formula  space group  case  method  remark  result
4H-silicon carbide  -  C antisite on the Si site complexed with interstitial H, on the quasi-cubic site of Si, net spin 1 μB at charge 0 and 0 μB at charge -1  HISS  such values missed their lab check  relaxation energy (charge 0, from the geometry of charge -1) 0.91 eV; Huang Rhys factor (charge 0, from the geometry of charge -1) 5.2; effective phonon energy (charge 0, along the 0/-1 configuration coordinate) 185 meV; relaxation energy (charge -1, from the geometry of charge 0) 0.57 eV; Huang Rhys factor (charge -1, from the geometry of charge 0) 3.3; effective phonon energy (charge -1, along the 0/-1 configuration coordinate) 187 meV
low-density a-InGaZnO4 (ρ = 4.75 g/cm³)  -  O atom (bonded to 1 In, 1 Ga and 1 Zn; 2.78 Å from the defect) at an O vacancy holding one H (charge -1; as H on metal; the missing O was bonded to 2 In and 1 Ga; nearest metals Ga at 1.9 Å, In at 2.0 Å, In at 3.1 Å, Zn at 3.1 Å and In at 3.8 Å)  DFT-r2SCAN  not checked against measurements; a learned potential made the glass; it may ionize in a larger cell; metals trap two of the electrons, and in HSE06 such forms are almost never as stable as charge +1; without the cell's charged background, about 0.2 eV higher per unit of positive charge; with the core hole its sign may differ  initial-state O 1s binding-energy shift (relative to its element's mean in the defect-free film) 0.25 eV; initial-state O 1s binding-energy shift (relative to the same atom without the defect) 0.18 eV
c-silicon  -  substitutional As complexed with substitutional N, in its lowest form at each charge  DFT-r2SCAN  -  relaxation volume (charge 0) -18.6 Å³; slope of the formation energy with tensile biaxial strain in the (001) plane (charge 0) 142 meV/%; slope of the formation energy with tensile strain under uniaxial stress along [110] (charge 0, minimum over orientations) -16 meV/%; slope of the formation energy with tensile strain under uniaxial stress along [110] (charge 0, maximum over orientations) 150 meV/%
isolated N⁰–Sn⁰ atom pair  -  lowest electronic state found, relative to the separate atoms  scalar-relativistic ωB97M-V  not checked against measurements  interaction energy (0.45 Å apart) 991.7 eV; interaction energy (0.5 Å apart) 734.8 eV; interaction energy (0.6 Å apart) 411.1 eV; interaction energy (0.7 Å apart) 240.3 eV; interaction energy (0.8 Å apart) 146.2 eV; interaction energy (0.9 Å apart) 91.60 eV
amorphous multicomponent oxide with In, Ga and Zn cations in a mole ratio of 1:2:1  -  In atom (bonded to 5 O and 1 H; to 5 O without the defect; 1.84 Å from the defect) at an O vacancy holding one H (charge +1; as H on metal; the missing O was bonded to 1 In and 2 Ga; nearest metals Ga at 1.8 Å, In at 1.9 Å, Ga at 2.2 Å, Ga at 3.6 Å and Ga at 3.7 Å)  HSE06 on r²SCAN geometries  such values missed their lab check, which had only other elements; a learned potential made the glass; includes a lasting rearrangement of the glass  quadrupole coupling C_Q of ¹¹⁵In -214 MHz
P at the Σ3 (112)[1-10] symmetric tilt grain boundary in fcc Ir  -  1.38 solute atoms per nm²  RPBE  the same calculation in r2SCAN missed its lab check  segregation energy from its most stable site in bulk Ir (negative if bound) (most stable site) -1.26 eV
amorphous multicomponent oxide with In, Ga and Zn cations in a mole ratio of 3:1:1  -  O atom (bonded to 3 In at 2.05 to 2.21 Å), defect-free, quenched sample 1  HSE06 on r²SCAN geometries  such values missed their lab check; a learned potential made the glass  quadrupole coupling C_Q of ¹⁷O 4.10 MHz
NiAl  Pm-3m  (301) surface, unreconstructed, vicinal to Al-ended (100), lowest-energy edge termination in PBEsol at midway chemical potentials, whose least coordinated atom is Al with 8 neighbours, with 0.5 fewer Al atoms per period than the crystal and its terraces would have  LDA on rescaled PBEsol geometries  not checked against measurements  surface energy (chemical potentials midway between the pure elements' limits) 2.1 J/m²
cleavage of the Ti–O bond by aqueous F⁻ in the TiF3-OTi(OH)3 cluster model of TiO2  -  3 further explicit waters, etchant at 1 mol/L, a path on which the metal first binds the new group  ωB97M-V/SMD//B3LYP-D4  this method missed its lab check; the change with temperature is unreliable; the metal has fewer neighbors than in many solids, so may react far more easily than its film; the metal may hold too few waters; ωB97M-V's barriers on metals are below measured ones; forms with a further bridge, which can be much lower, were left out  Gibbs energy barrier at 80 °C (largest rise from the reactants or any minimum reached first) 52.4 kJ/mol; log10 of the Eyring rate per bond in s⁻¹ (80 °C, 1 mol/L of etchant) 5.1
adsorbed layer of O atoms on Al-terminated Al3Ta(110)  -  1.4 nm² cell  rev-vdW-DF2  not checked against measurements; lies above a mixture of thinner and denser layers in rev-vdW-DF2  mean formation energy per adsorbate (4.3 per nm², against O2(g)) -4.09 eV; mean formation energy per adsorbate (8.6 per nm², against O2(g)) -4.00 eV; mean formation energy per adsorbate (10.8 per nm², against O2(g)) -4.02 eV
the gas-phase reaction MoH2Cp2 + HOSiH2OSiH2OH → MoH(OSiH2OSiH2OH)Cp2 + H2  -  second reactant: a molecular model of a pair of neighbouring silanols; surface modeled: silica  ωB97X-D3(BJ)  -  reaction entropy at 298 K and 1 bar -77.5 J/(mol K); zero-point contribution to the reaction enthalpy -13.8 kJ/mol
initially bare monoclinic ZrO2(-111), after replacing 5.3 O per nm² by S  -  reaction O(surface) + H2S(g) → S(surface) + H2O(g), 1.33 nm² cell  HSE06//r²SCAN+rVV10  not checked against measurements  mean reaction energy (from zero up to this coverage) 0.07 eV; mean reaction energy (from 3.0 per nm² up to this coverage) 0.46 eV
breakup of surface-bound SiBr2Cl into surface-bound SiBr2 and Cl fragments on (021)-oriented, Si-terminated C49 TiSi2 (crystal axes chosen so that a < c < b)  -  -  harmonic transition-state theory on RPBE//rev-vdW-DF2  the saddle has no imaginary mode on a rigid slab; the barrier may be too low, as DFT didn't follow the whole path  log10 of the forward rate constant in s⁻¹ (200 °C) 6.1; log10 of the forward rate constant in s⁻¹ (300 °C) 7.2; log10 of the forward rate constant in s⁻¹ (400 °C) 8.0; log10 of the backward rate constant in s⁻¹ (300 °C, per site at unit coverages) 2.7
CCC adsorbed on Ni-terminated δ-Ni2Si(100) (axes b < a < c)  -  -  RPBE//rev-vdW-DF2  the same calculation in rev-vdW-DF2 missed its lab check  formation energy (against CH4(g) and H2(g)) 7.02 eV
the aqueous cleavage of the Si-O bond of SiF3-OB(OH)3⁻ (a cluster model of borosilicate glass) by OH⁻  -  3 further explicit waters, etchant at 1 mol/L, associative path  ωB97M-V/SMD//B3LYP-D4  this method missed its lab check; continuum solvation is poor at so high a charge  Gibbs energy barrier at 25 °C (largest rise from the reactants or any minimum reached first) 61.6 kJ/mol; log10 of the Eyring rate per bond in s⁻¹ (25 °C, 1 mol/L of etchant) 2.0
gas-phase reaction TiCl3Br → TiCl2Br + Cl  -  -  a collision-limit estimate on ωB97M(2)//PBE0-D3(BJ)  not checked against measurements  log10 of an upper bound on the high-pressure rate constant in s⁻¹ (200 °C) -24.5; log10 of an upper bound on the high-pressure rate constant in s⁻¹ (300 °C) -17.2; log10 of an upper bound on the high-pressure rate constant in s⁻¹ (400 °C) -12.1